When tetragonal PbTiO3 (space group P4mm) (+2.4% shear strain between [100] and [001]) is calculated with PBEsol on HSE06 bands with spin–orbit coupling, the orientation-averaged mobility of holes at room temperature is 60.52 cm2/V·s.